* SrAu8Zn4 (I4/mmm): r2SCAN meta-GGA (remark: metallic, and in good metals electrons carry most of the heat) bulk-to-shear modulus ratio 6.58, longitudinal sound velocity v_L 3.12 km/s, shear sound velocity 1.11 km/s, average sound speed v_avg 1.26 km/s, T_D 144 K, minimum phonon thermal conductivity 0.44 W/m·K
* NaFeW2O8 (P2/c): r²SCAN+U bulk-to-shear modulus ratio 1.99, longitudinal sound velocity v_L 4.97 km/s, shear sound velocity 2.73 km/s, average sound speed v_avg 3.04 km/s, T_D 398 K, minimum phonon thermal conductivity 1.1 W/m·K
* hexagonal Co2Fe3Y (P6/mmm): r2SCAN meta-GGA (remark: metallic, and in good metals electrons carry most of the heat) bulk-to-shear modulus ratio 2.14, longitudinal sound velocity v_L 5.59 km/s, shear sound velocity 3.00 km/s, average sound speed v_avg 3.35 km/s, T_D 409 K, minimum phonon thermal conductivity 1.1 W/m·K
* orthorhombic MnCrTa (Imma): r2SCAN meta-GGA (remark: metallic, and in good metals electrons carry most of the heat) bulk-to-shear modulus ratio 2.07, longitudinal sound velocity v_L 5.16 km/s, shear sound velocity 2.79 km/s, average sound speed v_avg 3.12 km/s, T_D 388 K, minimum phonon thermal conductivity 1.0 W/m·K
* orthorhombic Lu2BaSe4 (Pnma): r²SCAN+rVV10 bulk-to-shear modulus ratio 1.78, longitudinal sound velocity v_L 3.90 km/s, shear sound velocity 2.21 km/s, average sound speed v_avg 2.46 km/s, T_D 243 K, minimum phonon thermal conductivity 0.51 W/m·K
* cubic Ru4Nd3Ge13 (Pm-3n): r2SCAN meta-GGA (remark: metallic, and in good metals electrons carry most of the heat) bulk-to-shear modulus ratio 1.98, longitudinal sound velocity v_L 4.98 km/s, shear sound velocity 2.74 km/s, average sound speed v_avg 3.05 km/s, T_D 341 K, minimum phonon thermal conductivity 0.82 W/m·K
* orthorhombic Tl11Cd2Rb5 (Amm2): r2SCAN meta-GGA (remark: metallic, and in good metals electrons carry most of the heat) bulk-to-shear modulus ratio 1.93, longitudinal sound velocity v_L 1.82 km/s, shear sound velocity 1.01 km/s, average sound speed v_avg 1.12 km/s, T_D 100 K, minimum phonon thermal conductivity 0.19 W/m·K
* Sc4Ni3Al16 (P4/mmm): r2SCAN meta-GGA (remark: metallic, and in good metals electrons carry most of the heat) bulk-to-shear modulus ratio 1.52, longitudinal sound velocity v_L 7.49 km/s, shear sound velocity 4.43 km/s, average sound speed v_avg 4.91 km/s, T_D 577 K, minimum phonon thermal conductivity 1.4 W/m·K
* orthorhombic Pt5BaSi2 (Immm): r2SCAN meta-GGA (remark: metallic, and in good metals electrons carry most of the heat) bulk-to-shear modulus ratio 2.29, longitudinal sound velocity v_L 3.96 km/s, shear sound velocity 2.08 km/s, average sound speed v_avg 2.33 km/s, T_D 266 K, minimum phonon thermal conductivity 0.66 W/m·K
* monoclinic Zn4Pd2Ca3 (C2/m): r2SCAN meta-GGA (remark: metallic, and in good metals electrons carry most of the heat) bulk-to-shear modulus ratio 3.23, longitudinal sound velocity v_L 3.76 km/s, shear sound velocity 1.76 km/s, average sound speed v_avg 1.98 km/s, T_D 214 K, minimum phonon thermal conductivity 0.53 W/m·K
* Mg2GeSiN4 (Pmn21): r2SCAN meta-GGA bulk-to-shear modulus ratio 1.88, longitudinal sound velocity v_L 8.81 km/s, shear sound velocity 4.92 km/s, average sound speed v_avg 5.47 km/s, T_D 730 K, minimum phonon thermal conductivity 2.1 W/m·K
* Dy2Tc2O7 (Fd-3m): r2SCAN meta-GGA bulk-to-shear modulus ratio 2.01, longitudinal sound velocity v_L 6.61 km/s, shear sound velocity 3.61 km/s, average sound speed v_avg 4.03 km/s, T_D 523 K, minimum phonon thermal conductivity 1.5 W/m·K
* tetragonal ScY2Ca (P4/mmm): r2SCAN meta-GGA (remark: metallic, and in good metals electrons carry most of the heat) bulk-to-shear modulus ratio 1.73, longitudinal sound velocity v_L 4.33 km/s, shear sound velocity 2.47 km/s, average sound speed v_avg 2.75 km/s, T_D 253 K, minimum phonon thermal conductivity 0.49 W/m·K
* NiIrP (F-43m): r2SCAN meta-GGA (remark: metallic, and in good metals electrons carry most of the heat) bulk-to-shear modulus ratio 3.66, longitudinal sound velocity v_L 5.35 km/s, shear sound velocity 2.39 km/s, average sound speed v_avg 2.70 km/s, T_D 342 K, minimum phonon thermal conductivity 1.0 W/m·K
* hexagonal GaCo3Y2 (P63/mmc): r2SCAN meta-GGA (remark: metallic, and in good metals electrons carry most of the heat) bulk-to-shear modulus ratio 2.24, longitudinal sound velocity v_L 4.78 km/s, shear sound velocity 2.53 km/s, average sound speed v_avg 2.82 km/s, T_D 330 K, minimum phonon thermal conductivity 0.84 W/m·K
* Ni2P2Se3S3 (P1): r²SCAN+rVV10 bulk-to-shear modulus ratio 1.62, longitudinal sound velocity v_L 4.02 km/s, shear sound velocity 2.34 km/s, average sound speed v_avg 2.59 km/s, T_D 284 K, minimum phonon thermal conductivity 0.65 W/m·K
* triclinic VTe4O12 (P1): r2SCAN meta-GGA bulk-to-shear modulus ratio 1.41, longitudinal sound velocity v_L 4.57 km/s, shear sound velocity 2.76 km/s, average sound speed v_avg 3.05 km/s, T_D 381 K, minimum phonon thermal conductivity 0.99 W/m·K
* orthorhombic PtVSi (Pnma): r2SCAN meta-GGA bulk-to-shear modulus ratio 1.80, longitudinal sound velocity v_L 5.50 km/s, shear sound velocity 3.11 km/s, average sound speed v_avg 3.46 km/s, T_D 423 K, minimum phonon thermal conductivity 1.1 W/m·K
* Mg2Pt3Si (R-3m): r2SCAN meta-GGA (remark: metallic, and in good metals electrons carry most of the heat) bulk-to-shear modulus ratio 2.27, longitudinal sound velocity v_L 4.81 km/s, shear sound velocity 2.53 km/s, average sound speed v_avg 2.83 km/s, T_D 335 K, minimum phonon thermal conductivity 0.86 W/m·K
* orthorhombic MnMg3Te4 (Pmn21): r²SCAN+rVV10 bulk-to-shear modulus ratio 3.21, longitudinal sound velocity v_L 3.73 km/s, shear sound velocity 1.75 km/s, average sound speed v_avg 1.97 km/s, T_D 183 K, minimum phonon thermal conductivity 0.39 W/m·K
* tetragonal Pd7SbP2 (I4/mmm): r2SCAN meta-GGA (remark: metallic, and in good metals electrons carry most of the heat) bulk-to-shear modulus ratio 5.28, longitudinal sound velocity v_L 4.57 km/s, shear sound velocity 1.78 km/s, average sound speed v_avg 2.02 km/s, T_D 240 K, minimum phonon thermal conductivity 0.72 W/m·K
* orthorhombic NiTaSe5 (Cmcm): r²SCAN+rVV10 (remark: metallic, and in good metals electrons carry most of the heat) bulk-to-shear modulus ratio 2.17, longitudinal sound velocity v_L 3.11 km/s, shear sound velocity 1.66 km/s, average sound speed v_avg 1.86 km/s, T_D 199 K, minimum phonon thermal conductivity 0.46 W/m·K
* tetragonal Nb2ScYGe2 (P4mm): r2SCAN meta-GGA (remark: metallic, and in good metals electrons carry most of the heat) bulk-to-shear modulus ratio 2.19, longitudinal sound velocity v_L 5.32 km/s, shear sound velocity 2.83 km/s, average sound speed v_avg 3.17 km/s, T_D 346 K, minimum phonon thermal conductivity 0.82 W/m·K
* orthorhombic FeMn3 (Pmm2): r2SCAN meta-GGA (remark: metallic, and in good metals electrons carry most of the heat) bulk-to-shear modulus ratio 1.77, longitudinal sound velocity v_L 4.89 km/s, shear sound velocity 2.78 km/s, average sound speed v_avg 3.09 km/s, T_D 382 K, minimum phonon thermal conductivity 1.0 W/m·K
* monoclinic In2ZnCa2 (C2/m): r2SCAN meta-GGA (remark: metallic, and in good metals electrons carry most of the heat) bulk-to-shear modulus ratio 1.76, longitudinal sound velocity v_L 4.01 km/s, shear sound velocity 2.28 km/s, average sound speed v_avg 2.54 km/s, T_D 253 K, minimum phonon thermal conductivity 0.53 W/m·K
* monoclinic Mo2WVNb (P21/m): r2SCAN meta-GGA (remark: metallic, and in good metals electrons carry most of the heat) bulk-to-shear modulus ratio 2.70, longitudinal sound velocity v_L 5.76 km/s, shear sound velocity 2.87 km/s, average sound speed v_avg 3.22 km/s, T_D 384 K, minimum phonon thermal conductivity 1.0 W/m·K
* orthorhombic Nb2Ti3B6 (Cmmm): r2SCAN meta-GGA (remark: metallic, and in good metals electrons carry most of the heat) bulk-to-shear modulus ratio 1.17, longitudinal sound velocity v_L 9.60 km/s, shear sound velocity 6.07 km/s, average sound speed v_avg 6.68 km/s, T_D 913 K, minimum phonon thermal conductivity 2.6 W/m·K
* monoclinic Cu2Ge3O8 (C2/m): r2SCAN meta-GGA bulk-to-shear modulus ratio 2.08, longitudinal sound velocity v_L 6.77 km/s, shear sound velocity 3.66 km/s, average sound speed v_avg 4.09 km/s, T_D 559 K, minimum phonon thermal conductivity 1.7 W/m·K
* YNiPb (Pnma): r2SCAN meta-GGA (remark: metallic, and in good metals electrons carry most of the heat) bulk-to-shear modulus ratio 2.30, longitudinal sound velocity v_L 3.93 km/s, shear sound velocity 2.06 km/s, average sound speed v_avg 2.31 km/s, T_D 249 K, minimum phonon thermal conductivity 0.59 W/m·K
* hexagonal SnPtPr (P-62m): r2SCAN meta-GGA (remark: metallic, and in good metals electrons carry most of the heat) bulk-to-shear modulus ratio 2.08, longitudinal sound velocity v_L 4.04 km/s, shear sound velocity 2.18 km/s, average sound speed v_avg 2.44 km/s, T_D 254 K, minimum phonon thermal conductivity 0.57 W/m·K
* terbium gallium garnet (Ga5Tb3O12): r2SCAN meta-GGA bulk-to-shear modulus ratio 1.98, longitudinal sound velocity v_L 6.42 km/s, shear sound velocity 3.53 km/s, average sound speed v_avg 3.93 km/s, T_D 517 K, minimum phonon thermal conductivity 1.5 W/m·K
* trigonal NbRuRhO6 (P-31c): r2SCAN meta-GGA bulk-to-shear modulus ratio 2.58, longitudinal sound velocity v_L 7.47 km/s, shear sound velocity 3.78 km/s, average sound speed v_avg 4.24 km/s, T_D 572 K, minimum phonon thermal conductivity 1.7 W/m·K